DFT results

protolytic elimination of CH4 from AlH(CH3)2 + CH3OH to form AlH(CH3O)(CH3) in the gas phase by ωB97M-V//ωB97X-D3(BJ) → Eckart tunnelling factor κ at 100 °C for the highest TS 1, Eckart tunnelling factor κ at 200 °C for the highest TS 1, Eckart tunnelling factor κ at 300 °C for the highest TS 1, Eckart tunnelling factor κ at 400 °C for the highest TS 1
the gas-phase reaction HfCpCl3 + Si(NH2)4 → Hf(NH2)CpCl2 + SiCl(NH2)3, second reactant: a molecular model of an amino group; surface modeled: silicon nitride by ωB97M-V//ωB97X-D3(BJ) (remark: another of the model's groups binds in the highest saddle, which may lie too low) → Eckart tunnelling factor κ at 100 °C for the highest TS 1, Eckart tunnelling factor κ at 200 °C for the highest TS 1, Eckart tunnelling factor κ at 300 °C for the highest TS 1, Eckart tunnelling factor κ at 400 °C for the highest TS 1
protolytic elimination of HCl from WCl6 + CH3OH to form W(CH3O)Cl5 in the gas phase by ωB97M-V//ωB97X-D3(BJ) (ωB97X-V for some structures) → Eckart tunnelling factor κ at 100 °C for the highest TS 1.4, Eckart tunnelling factor κ at 200 °C for the highest TS 1.2, Eckart tunnelling factor κ at 300 °C for the highest TS 1.2, Eckart tunnelling factor κ at 400 °C for the highest TS 1.1
gas-phase reaction MoOF4 + Si(OOH)(OSiH3)3 → MoO(OOSi(OSiH3)3)F3 + HF, second reactant: a molecular model of a hydroperoxide; surface modeled: silica by ωB97M-V//ωB97X-D3(BJ) (remark: another of the model's groups binds in the highest saddle, which may lie too low) → Eckart tunnelling factor κ at 100 °C for the highest TS 1.3, Eckart tunnelling factor κ at 200 °C for the highest TS 1.2, Eckart tunnelling factor κ at 300 °C for the highest TS 1.1, Eckart tunnelling factor κ at 400 °C for the highest TS 1.1